First-principles data

CaSi2 (space group No. 141) | LDA | theoretical E_gap 0.00 eV [experimental value: band gap 0 eV (α-ThSi2 type, a metal, no gap)]
TiZrPb2O6 (space group No. 99) | PBEsol | theoretical E_gap 2.34 eV